Calculated properties

[LDA] TlSe-type InGaTe2, silicon at the gallium position, 1 of 8 replaced: calculated gap between filled and empty levels = 0.000 eV
[rev-vdW-DF2] BaAuSn (P6_3/mmc): density of states within about 0.2 eV of the Fermi level = 0.966 states/eV per atom
[r2SCAN+D3(BJ)] Au2ZnAl2 (Pmmn), (010) surface, 4.3 Å film: density of states within about 0.2 eV of the Fermi level = 0.380 states/eV per atom
[r²SCAN] Nb5BGe3 (P6_3/mcm): lattice constant a = 7.739 Å, lattice constant c = 5.333 Å
[r²SCAN] nickel antimonate (NiSb2O6) (P4_2/mnm): formation energy = -1.52 eV/atom
[M11] CdPbSn2Be2Se6 (Pm): calculated band gap = 4.49 eV
[r²SCAN] dicalcium manganate (Ca2MnO4) (Pbam): electron effective mass = 1.28 m_e
[GGA-PBEsol] Ti4RuAlN2 (P-6m2): density of states within about 0.2 eV of the Fermi level = 0.576 states/eV per atom, shear modulus (Hill average) = 69.34 GPa, Young's modulus (Hill average) = 186.3 GPa, elastic constant C11 = 379.9 GPa, elastic constant C12 = 107.7 GPa, elastic constant C13 = 108.7 GPa
[r2SCAN+SOC] Cs4CaF5 (I4/m), (001) surface, 9.0 Å film: surface energy = 0.22 J/m2
[HSE] manganese hexafluorotitanate (MnTiF6) (Fm-3m): lattice constant a = 7.954 Å, density = 2.862 g/cm³, mean distance to the nearest neighbour = 1.896 Å, shortest distance between two atoms = 1.865 Å [observed: MnTiF6 (VF3 type, R-3c): density = 3.09 g/cm³ (powder, X-ray density)]
[SOGGA] Zr2AuC (P6_3/mmc), boron at the carbon position, 1 of 8 replaced: density of states within about 0.4 eV of the Fermi level = 0.710 states/eV per atom
[MACE-MPA-0 (machine-learned potential)] zinc-blende lithium bromide, tellurium at the bromine position, 1 of 27 replaced: substitution energy = 3.37 eV
[SevenNet-0 (machine-learned potential)] Ti3NbNiCu3 (Pmm2): formation energy = -0.16 eV/atom
[HISS] Ni3C (R-3c): density of states within about 0.4 eV of the Fermi level = 0.329 states/eV per atom
[HSE] In2AlAs3 (10-10) surface (P-3m1), 6.8 Å thick layer: density of states within about 0.2 eV of the Fermi level = 0.126 states/eV per atom
[PET-OMAD-S (machine-learned potential)] AgSbO3 (C2/m), Bi substituting for Sb, 1 in 6: substitution energy = 2.04 eV
[optB88-vdW] Y2CF2, (11-20) film, roughly 7 angstroms thick, using the ordered phase's crystallographic axes, outermost yttrium atoms replaced by scandium: electron affinity = 2.46 eV
[GGA-PBEsol] Pu4SO3F4 (I-42m) (remark: doubtful: the result may have an error that comes from the set-up or the analysis): largest spin moment on one atom = 4.263 μB
[SevenNet-l3i5 (machine-learned potential)] Ca3Pt4Ga2 (010) surface (C2/m), 8.5 Å thick layer: surface energy = 0.86 J/m2
[r²SCAN] CaAgGe2 (001) surface (Pnma), 11.1 Å thick layer: surface energy = 0.46 J/m2
[r2SCAN+rVV10] Sn5Te7 (P-3m1), indium at the tin position (site 2 of 3), 1 of 15 replaced: density of states within about 0.4 eV of the Fermi level = 0.449 states/eV per atom
[HSE] tetragonal SrCuO2, vanadium at the strontium position, 1 of 8 replaced: density of states within about 0.4 eV of the Fermi level = 0.079 states/eV per atom, spin polarisation near the Fermi level = -97.40 %, net spin moment of the cell = 9 μB, largest spin moment on one atom = 1.736 μB
[MGGAC] Cd3S2Te (010) surface (Imm2), 19.3 Å thick layer: ionization potential = 5.76 eV
[PET-OMat-S (machine-learned potential)] BaHfP2 (11-20) surface (R-3m), 9.7 Å thick layer: surface energy = 0.78 J/m2
[r²SCAN] Ga4NP2As (Cm), (010) surface, 5.6 Å film: surface energy = 0.83 J/m2
[r²SCAN] La4Sn3 (I-43d), Ca substituting for La, 12.5% Ca: density of states within about 0.4 eV of the Fermi level = 0.637 states/eV per atom
[r2SCAN+rVV10] Ba2PbF6 (Immm), (001) surface, 19.2 Å film: calculated smallest direct gap = 5.505 eV
[HSE] CaZnO2 (Pnma): calculated widest gap near the Fermi level = 3.765 eV, calculated gap between filled and empty levels = 3.765 eV
[r²SCAN] InGaAl2N4 (I-42m), neutral Ga-on-N antisite, 40-atom cell, from the pure elements: formation energy = 7.25 eV
[PET-OMat-S+D3(BJ) (machine-learned potential)] MgHgZnS3 (Imm2): volume = 22.4 Å³/atom
[r2SCAN+SOC] L12 TaRh3, palladium at the tantalum position, 1 of 8 replaced: density of states within about 0.4 eV of the Fermi level = 0.762 states/eV per atom
[SG4] Hf3NbAl8 (R3m), neutral vacant hafnium site (next to 12 Al and 4 Hf), 48-site supercell, all Δμ = 0 relative to the elemental phases (remark: doubtful: it includes the strain energy of another functional's geometry): formation energy = 3.18 eV